Q: What does DFT-r2SCAN give for CeRh3Si2 in #74?
A: The density is 8.64 g/cm³, the energy above competing phases is -41 meV/atom, the cohesive energy is 6.04 eV/atom and the states at Fermi level is 0.37 per eV per atom.

Task: estimate the DFT-r2SCAN result for Cs2NiO3 in #15.
Answer: largest atomic moment 1.86 μB, magnetisation 0.00 T and lead of parallel spins over the best other order -4 meV per magnetic atom

Experiment gives La2Se3 (I-43d) a band gap of 2.3 eV.
Q: What does DFT-HSE06 give for lanthanum(III) selenide (La2Se3) in #62?
A: The calculated band gap is 1.15 eV.

Task: estimate the DFT-r2SCAN result for ThB2 in P6/mmm.
Answer: density 10.32 g/cm³, energy above competing phases 60 meV/atom, cohesive energy 6.59 eV/atom and states at Fermi level 0.24 per eV per atom

Q: What does DFT-HSE06 give for In6TeO12 in R-3?
A: The magnetic moment is 0.00 μB/atom.

Task: estimate the r²SCAN+U result for Cs2LiFeF6 in #225.
Answer: volume 15.7 Å³/atom

As measured, GeO2 (phase not stated) has a density of 4.25 g/cm³. As measured, GeO2 (rutile, P42/mnm) has an optical gap of 5.35 eV (direct-allowed transition).
Q: What does DFT-HSE06 give for GeO2 in I41/amd?
A: The calculated least direct gap is 5.22 eV, the density is 5.62 g/cm³ and the energy above competing phases is 66 meV/atom.

Q: What does DFT-HSE06 give for GeRuO4 in #109?
A: The volume is 9.9 Å³/atom.